Within DFT-PBEsol, AlGa4N4P in R3m, rhombohedral is found to have a cell volume per atom of 13 Å3/atom.